Computed values

Task: estimate the r²SCAN+rVV10 result for the reaction Ru(dmbd)(CO)2* + H2 → RuH(CO)2(dmbd·H)* on amorphous HfO2 with 6.7 OH per nm², carrying the product of Ru(dmbd)(CO)3 → Ru(dmbd)(CO)2* + CO (1.19 nm² cell) (remark: not checked against measurements; one patch of a glass that a learned potential made; the precursor's own reaction is doubtful).
Answer: ΔE‡ (from the adsorbed state) 1.60 eV, TS energy relative to separated reactants 1.47 eV and reaction energy from the separated reactants to the adsorbed products -0.58 eV

Task: estimate the optB88-vdW//r²SCAN+rVV10 result for the reaction Mn(EtCp)2 → C14H17Mn* + H* (by C-H scission, on the surface's metal atoms; Mn(EtCp)2 = bis(ethylcyclopentadienyl)manganese) on bare TiN(100) slab (1.16 nm² cell) (remark: r2SCAN+rVV10 missed its lab check on barriers; crowded by its periodic images; the adsorbed molecule has a nearly broken bond).
Answer: ΔE‡ (from the adsorbed state) -0.12 eV